Computed values

With TASK, we obtain for interstitial Cl atom in the vicinity of the SiO2/Si3N4 interface (2.5 Å from interface 2 in a-SiO2, bonded to 1 N for q = +1 and to 1 Si for q = -1) (remark: one site in one model; shallow levels aren't counted) a stable defect charge at E_F − E_V = 0, with E_V that of a-Si3N4 of 0.00 e and a stable charge state at the CBM of amorphous Si3N4 of -1 e.